According to DSH, HgZn4SeTe4 in Cm has a calculated lowest direct bandgap of 1.619 eV.
At the PBE0-1/3 level, BAl2N3 in Cc (biaxially strained by +2% in the (100) plane, cell otherwise fixed) shows a calculated bandgap energy of 5.5 eV.
According to HSE06, AgCu2AsSe4 in I-42m (remark: doubtful) has a calculated bandgap energy of 0.4 eV.
At the PBEsol level, Li4CaAs2 in R-3m shows a static ε_r of 17.
According to LDA+SOC, NbNi3 in Pm-3m has a net magnetization of 0.0 μB per atom.
According to r2SCAN, CaTlO6I in P312 (with the lattice vectors of BaTlO6I) (remark: without LO-TO splitting) has a highest Γ-point phonon frequency of 633 cm-1.
At the PBEsol level, Ti2Ru3Sn in P-3m1 shows a heat of formation of -0.6 eV atom⁻¹.
At the PET-OMat-S (machine-learned potential) level, Rb4KH5 in R-3m (ε_biax = -3% in the (0001) plane) shows a volume per atom of 26 A^3/atom.
At the HSE06 level, In2Al2PN3 in P3m1 (remark: doubtful: it includes the strain energy of another functional's geometry) shows a heat of formation of -0.3 eV atom⁻¹.
According to r2SCAN, In5As2Sb3 in R3m has a length of lattice vector a of 4.515 Å, a c-axis length of 55.24 Å, a volumetric mass density of 5.565 g/cc, an average nearest-neighbor distance of 2.731 Å, a minimum first-shell distance around In of 2.646 Å and a longest center-to-vertex distance in the In coordination polyhedron of 2.842 Å.
At the PBEsol level, SnZn4Se5 in I-4m2 shows a calculated lowest direct bandgap of 0.905 eV.
According to LDA, Cs6OSe2 in P-3m1 (on the lattice of Cs6OPo2) has a calculated lowest direct bandgap of 1.278 eV.
At the r2SCAN level, In2AlGa2P4As in Cm shows a volumetric mass density of 4.327 g/cc, an average nearest-neighbor distance of 2.411 Å, a length of lattice vector a of 20.81 Å, a b lattice parameter of 4.009 Å, a c-axis length of 5.690 Å and a ∠(a, c) of the conventional cell of 105.9 deg.
According to PBEsol, AgAlSiTe4 in I-4 has a Debye temperature Θ_D from the average sound velocity of 202.0 K.
At the N12 level, Ni5Sn in Cmmm shows an average DOS within approximately ±0.4 eV of the Fermi level of 1.405 states/eV per atom and a maximum spin magnetic moment on a single atom of 0.011 μB.
According to r2SCAN, La4Pd2Zn2BC in I4/mmm (-2.4% uniaxial strain along [100]) has a volume per atom of 23 A^3/atom.
According to AK13, Na3H2F in Immm has an average electronic part of the relative permittivity of 1.932 and a direction-averaged n(0) of 1.390.
According to HSE06, NdNi4Cd in F-43m has a net magnetization of 0.3 μB per atom.
According to r2SCAN, HfCuSi2 in P4/nmm (ε_biax = -2.4% in the (001) plane) has a strain component in the direction normal to (001) of 2.507 %.
According to r2SCAN+rVV10, Sn2Zn2SeTe3 in R3m has an average DOS within approximately ±0.2 eV of the Fermi level of 0.080 states/eV per atom.
At the r2SCAN-L level, Cd8Al in I4/mmm shows a volume per atom of 22 A^3/atom.
According to PBEsol, GaAl4N2As3 in I-4m2 has a lowest zone-centre optic mode frequency (negative when imaginary) of 61.51 cm-1.
According to optB88-vdW, MoWO4 in P4/mmm (remark: doubtful: a missing or small moment may come from starting with too little spin, or none) has a volume per atom of 10 A^3/atom.
At the PBEsol level, PdNi2Sn in P4/mmm (remark: doubtful) shows a phonon contribution to the basal-plane electrical resistivity at 300 K of 39.97 μΩ cm, a phonon resistivity ρ_ph parallel to c at T = 300 K of 34.70 μΩ cm, an EPC constant λ of 0.094 and an electron mean free path at 300 K of 12.96 nm.